Compound	Space group	Functional	Result
Ge2BiGaS5	P3m1	r²SCAN+rVV10	ρ 4.816 g/cm3; mean NN distance 2.514 angstrom; cell parameter a 3.669 angstrom; length of lattice vector c 17.28 angstrom; avg. 1NN shell distance (S site) 2.716 angstrom
GaInO3	C2/m, No. 12	DFT (PBEsol)	ρ 6.667 g/cm3; mean NN distance 1.972 angstrom; cell parameter a 11.23 angstrom; lattice parameter b 3.151 angstrom; length of lattice vector c 6.758 angstrom; β (conventional cell) 104.3 degrees